Calculated properties

| crystal | system | functional | remark | ¹⁷⁷Hf principal hyperfine coupling constant (smallest in magnitude) [MHz] | ¹⁷⁷Hf A-tensor eigenvalue of intermediate magnitude [MHz] | largest-magnitude principal value of the ¹⁷⁷Hf hyperfine tensor [MHz] |
|---|---|---|---|---|---|---|
| ferroelectric orthorhombic HfO2 | Lu substituting for Hf, charge 0, spin 1/2, about C1 symmetry, nucleus: Hf with 7 O at 2.03 to 2.24 Å, 2.24 Å from the atom with the most spin | HSE06 | a lower, rearranged state exists; the defect's images may have set the spin's place; the electron may be partly the host's own; the isotropic part lacks core polarization | -7.16 | -8.12 | -8.53 |